{"compound": "BeS", "space_group": "P6₃mc", "method": "DFT-r2SCAN", "position of the strongest infrared absorption band [cm^-1]": 564, "intensity of the strongest IR band [km/mol]": 762, "total integrated IR intensity [km/mol]": 1153, "largest ω_LO among the polar modes [cm^-1]": 674}